Calculated properties

Formula & System & Method & Remark & Result \\
\hline
a-HfAl$_2$O$_5$ & reaction Hf-O + H2 → Hf-H + H-O of one molecule with one Hf-O bond, lowest identified by screening such bonds & r2SCAN on r2SCAN+rVV10 geometries & the same calculation in r2SCAN+rVV10 missed its lab check on reaction energies; a learned potential made the glass; the search is unsure in glasses with a metal; the attacked bond doesn't fully break & reaction energy (from the free gas and the empty glass, negative if favourable) 0.64 eV \\
SiH$_3$SiH$_2$SiH$_2$–H bond-breaking step Si$_3$H$_8$* → SiH$_3$SiH$_2$SiH$_2$* + H* on Si-terminated CoSi$_2$(111) with 6.3 CH$_2$CHCH$_2$ nm⁻² preadsorbed & in-plane cell area 1.12 nm² & r2SCAN+rVV10//rev-vdW-DF2 & not checked against measurements; the surface itself rearranges; the layer rearranges into a higher form than its reference, and a lower one may exist; an adsorbed state may be short-lived; the search may have missed a lower arrangement of the layer & reaction energy (each species adsorbed separately) 0.85 eV \\
Si0.5Ge0.5(100)-(2×1), with one F on each dimer atom & etch step F(g) → F (on the site's own Ge), with the surface's Ge-F parted, and Si-F formed (the first reaction of F• near the Ge-Si back bond of (*Si)GeF3; once the site has reacted with 2 F2), at a site where one Ge atom starts bonded to F at 1.70, F at 1.74, F at 1.75, Si at 2.38 Å, 1.22 nm² cell & r2SCAN+rVV10 & not checked against measurements; its electronic state is in doubt; one random arrangement of the alloy & reaction energy (from the separated reactants to the product) -3.66 eV \\
dissociation of Rh(acac)2* into Rh(acac)* and acac* on the Rh(100) surface & acac: acetylacetonate & r2SCAN+rVV10//rev-vdW-DF2 & this method puts whole depositions too far uphill & reaction energy (each species adsorbed separately) -0.10 eV \\
(111)-oriented germanium in which every top surface atom carries one F atom & etch step (*Ge)2GeF2 + H(g) → (*Ge)GeHF2 + *Ge• (H• breaking the Ge-Ge back bond; once the site has reacted with 1 F2), simulation cell of 1.25 nm² & HSE06-D3(BJ)//r2SCAN+rVV10 & not checked against measurements; an adsorbed atom starts beneath the surface & reaction energy (from the separated reactants to the product) -1.33 eV; reaction energy (from the separated reactants to the product, at the best site found) -1.48 eV \\
reaction SiH* → H* + Si* on Si/Ti-terminated Ti5Si3(0001) & - & RPBE//rev-vdW-DF2 & not checked against measurements; the program warned about an electronic state & reaction energy (each species adsorbed separately) -0.83 eV \\
CH$_3$C(CH$_2$)NC(CH$_2$)NC(CH$_3$)CH$_3$* → CH$_3$C(CH$_2$)NC(CH$_2$)NC(CH$_2$)CH$_3$* + H* on Al/Cu-terminated η2-CuAl(001) (axes b < c < a) & - & optB88-vdW//rev-vdW-DF2 & not checked against measurements & reaction energy (each species adsorbed separately) 0.04 eV \\
reaction Sc(cyclo[CCHCHCHCH])(Me-amd)(Cp)* → Sc(Me-amd)(Cp)* + cyclo[CCHCHCHCH]* on Sc/Si-terminated ScSi(010) (axes c < a < b) & Me-amd: N,N'-dimethylacetamidinate & optB88-vdW//rev-vdW-DF2 & this method puts whole depositions too far uphill; an adsorbate's ring lies on the surface, and has nearly left its metal & reaction energy (each species adsorbed separately) 0.00 eV \\
elementary step c-(CH(O)CHCHCHCHCH)* → C$_6$H$_6$* + O* over Ir(100) & - & r2SCAN+rVV10//rev-vdW-DF2 & not checked against measurements & reaction energy (each species adsorbed separately) -1.18 eV \\
reaction Ni(acac)* + H* → Ni* + Hacac* on Al-terminated Ni2Al3(10-11) & Hacac: acetylacetone (enol), acac: acetylacetonate & r2SCAN+rVV10//rev-vdW-DF2 & this method puts whole depositions too far uphill & reaction energy (each species adsorbed separately) 0.93 eV \\
(OH + H)/AlN(10$\bar{1}$0) (1 OH per top Al site, 1 H per top N site) & etch step *Al + *NH2 + HBr(g) → *Al-Br + NH3(g) (HBr turning NH2 into NH3; once the site has reacted with 1 HBr), simulation cell of 0.93 nm² & r2SCAN+rVV10 & not checked against measurements; other bonds change too; the surface is metastable, as it has a lower form & reaction energy (from the separated reactants to the separated products, at the best site found) 0.27 eV \\
cyclo[CH(O)CHCHCHCH](ads) → CHCHCHCHCHO(ads) on Pt(111) & - & r2SCAN+rVV10//rev-vdW-DF2 & not checked against measurements & reaction energy (each species adsorbed separately) -0.13 eV \\
the reaction Hf(CH3O)(MeCp)2(NH)* → Hf(CH3OH)(MeCp)2N* on Hf/N-terminated HfN(100) & - & RPBE//rev-vdW-DF2 & this method puts whole depositions too far uphill & reaction energy (each species adsorbed separately) 1.71 eV \\
the reaction Ta(HN(CH3)2)(N(CH3)2)2(NH)* → Ta(N(CH3)2)2(NH)* + HN(CH3)2* on N-terminated ε-TaN(10-11) & - & r2SCAN+rVV10//rev-vdW-DF2 & this method puts whole depositions too far uphill & reaction energy (each species adsorbed separately) -1.15 eV \\
the reaction SiHBr2* → SiBr2* + H* on Si-terminated Mo5Si3(110) & - & rev-vdW-DF2 & not checked against measurements & reaction energy (each species adsorbed separately) -0.14 eV \\
SiI$_2$OCH$_3$* dissociation to CH$_3$O* and SiI$_2$* on the Si termination of ZrSi$_2$(021) (c < a < b setting) & - & optB88-vdW//rev-vdW-DF2 & not checked against measurements & reaction energy (each species adsorbed separately) -0.25 eV \\
TiN(111), with a full layer of NH in the places of the next N & reaction N-TiCl3* + NH2 → N-TiCl2(NH2)* + Cl (ligand's substitution by a radical; following N-H* + TiCl4 → N-TiCl3* + HCl; the grafted Ti is bonded to one N and two NH of the surface), 0.93 nm² cell & r2SCAN+rVV10 & not checked against measurements & reaction energy (from the separated reactants to the separated products) 0.76 eV \\
surface Br-transfer reaction Al(CH$_3$CH(CH$_2$)CH$_3$)2* + ZrBr$_4$* → Al(CH$_3$CH(CH$_2$)CH$_3$)2Br* + ZrBr$_3$* on ZrAl$_3$(110) (D023 structure, Al-terminated) & - & RPBE//rev-vdW-DF2 & this method puts whole depositions too far uphill & reaction energy (each species adsorbed separately) 0.46 eV \\
otherwise uncovered (110) surface of GaSb & reaction C2H5* + H* → C2H6(g) (recombinative desorption) at two bonded surface atoms (Ga-C2H5 and Sb-H), A = 1.58 nm² per surface cell & RPBE//r2SCAN+rVV10 & not checked against measurements & reaction energy (to the separated products) -0.92 eV; reaction energy (to the adsorbed products, before desorption) -0.75 eV; desorption energy of the gaseous product -0.17 eV \\
clean (111) surface of bixbyite Y$_2$O$_3$ & ligand transfer O* + CCl4 → O-CCl3* + Cl*, which hands Cl to a top Y atom (originally bonded to 5 O), surface area of 1.94 nm² per cell & rev-vdW-DF2//r2SCAN+rVV10 & not checked against measurements; the ligand ends on another atom & reaction energy (from the separated reactants to the product) -3.84 eV \\
clean (110)-oriented GaAs surface & reaction Ga(CH3)3(g) → Ga(CH3)2* + CH3* (dissociative adsorption; Ga(CH3)2 goes to the As atom and CH3 to the Ga atom) at two top atoms that face each other across a trough (bare Ga and bare As), A = 1.35 nm² per surface cell & HSE06-D3(BJ)//r2SCAN+rVV10 & not checked against measurements & reaction energy (from the separated reactants to the product) -1.29 eV \\
CO* → C* + O* on mixed Co/Si-terminated CoSi(100) with 3.4 CO/nm² preadsorbed & in-plane cell area 1.17 nm² & r2SCAN+rVV10//rev-vdW-DF2 & not checked against measurements; the surface itself rearranges; the energy of spin polarization is rev-vdW-DF2's; the slab's lower magnetic state isn't used & reaction energy (each species adsorbed separately) 1.45 eV \\
the reaction NH2* → NH* + H* on Ru(10-15) precovered with 8.9 NH per nm² & 1.35 nm² cell & r2SCAN+rVV10//rev-vdW-DF2 & not checked against measurements; the layer rearranges into a higher form than its reference, and a lower one may exist & reaction energy (each species adsorbed separately) 0.42 eV \\
ZnF$_2$(110) with a single ZnF$_2$ unit added & ligand transfer F* + TiCl4 → Cl* + TiFCl3, which hands Cl to the added Zn atom (originally bonded to 5 F), surface area of 1.65 nm² per cell & rev-vdW-DF2//r2SCAN+rVV10 & not checked against measurements; the product has a lower form & reaction energy (from the separated reactants to the separated products) -0.42 eV; desorption energy of the gaseous product 0.74 eV \\
hydroxylated anatase-phase TiO$_2$ (001), terminal OH site density 4.7 per nm² & reaction O-H* + O-Ti(OMe)3* → (O)2Ti(OMe)2* + MeOH (later ligand exchange; following O-H* + Ti(OMe)4 → O-Ti(OMe)3* + MeOH; the grafted Ti is bonded to one O and one OH of the surface), A = 1.28 nm² per surface cell & RPBE//r2SCAN+rVV10 & not checked against measurements; may be largely strain & reaction energy (to the adsorbed products, before desorption) 0.97 eV \\
reaction Al(iPr-amd)(CH3)* → Al(iPr-amd)* + CH3* on Al-terminated NiAl(100) & iPr-amd: N,N'-diisopropylacetamidinate & r2SCAN+rVV10//rev-vdW-DF2 & this method puts whole depositions too far uphill & reaction energy (each species adsorbed separately) 0.01 eV \\
reaction Ni(cyclo[C(CHCH3)CHCHCHCH])(EtCp)* → Ni(EtCp)* + cyclo[C(CHCH3)CHCHCHCH]* on Ni/Si-terminated NiSi(010) (axes b < a < c) & - & r2SCAN+rVV10//rev-vdW-DF2 & this method puts whole depositions too far uphill; an adsorbate's ring lies on the surface, and has nearly left its metal & reaction energy (each species adsorbed separately) -1.77 eV \\
LiF(100) & ligand transfer F* + Htfac → tfac* + HF (tfac = trifluoroacetylacetonate), which hands tfac to a top Li atom (originally bonded to 5 F), 1.18 nm² cell & rev-vdW-DF2//r2SCAN+rVV10 & not checked against measurements; the ligand ends on another atom & reaction energy (from the separated reactants to the separated products) 0.91 eV \\
a-GeSe$_2$ & reaction Se-Se + HCl → Se-Cl + H-Se of one molecule with one Se-Se bond, at one 2.34 Å bond picked for a low transition state and for a low product, with the attacked Se bonded to 1 Se and 1 Ge, and the leaving Se to 1 Se and 1 Ge at an angle of 101° to the bond & r2SCAN on r2SCAN+rVV10 geometries & the same calculation in r2SCAN+rVV10 missed its lab check on reaction energies; a learned potential made the glass; the attacked bond doesn't fully break; counted from a lower form of the glass & reaction energy (from the free gas and the empty glass, negative if favourable) 0.41 eV \\
reaction MoO2(acac)2* → MoO2(CH3C(O)CHC(CH2)O)(acac)* + H* on Mo(111) & acac: acetylacetonate & optB88-vdW//rev-vdW-DF2 & this method puts whole depositions too far uphill & reaction energy (each species adsorbed separately) -1.08 eV \\
otherwise H-covered 3C-SiC(001)-2×1 & reaction F* + H* → HF(g) (recombinative desorption) at the two atoms of one dimer (Si-F and Si-H), A = 1.52 nm² per surface cell & rev-vdW-DF2//r2SCAN+rVV10 & not checked against measurements & reaction energy (to the separated products) 3.98 eV \\
otherwise clean GaP(001)-2×4 with mixed dimers & reaction C2H5* + H* → C2H6(g) (recombinative desorption) at the two atoms of one dimer (Ga-C2H5 and P-H), 2.36 nm² cell & r2SCAN+rVV10 & not checked against measurements; the surface rearranged as it relaxed & reaction energy (to the separated products) 0.20 eV; reaction energy (to the adsorbed products, before desorption) -0.01 eV; desorption energy of the gaseous product 0.21 eV \\